DFT results

1. Ca2Pd3P (calcium palladium phosphide) (R-3m): r2SCAN imaginary part of the interband dielectric function at 0.5 eV 62, imaginary part of the interband dielectric function at 0.75 eV 51, imaginary part of the interband dielectric function at 1 eV 32, imaginary part of the interband dielectric function at 1.25 eV 24, imaginary part of the interband dielectric function at 1.5 eV 17, imaginary part of the interband dielectric function at 2 eV 9.5
2. CsRbGeOS2 (C2/m): r2SCAN+rVV10 shifted to the HSE06 gap refractive index along the b axis at 589 nm 1.77, n(589 nm) at 56° from c 1.86, refractive index at 589 nm for light polarized at 18° to a 1.99
3. orthorhombic acetic acid (C2H4O2): r2SCAN+rVV10 DOS effective mass m_d* of the conduction band 10 m0, N_c at room temperature 8.1e+20 per cm³, energy separation between the two lowest conduction bands 0.00 eV, valence-band hole effective mass 8.7 m0, m_dh* 12 m0, VB effective density of states at room temperature 1.1e+21 per cm³
4. Ca4PI5 (C2/m): r2SCAN+rVV10 m_e* 0.63 m0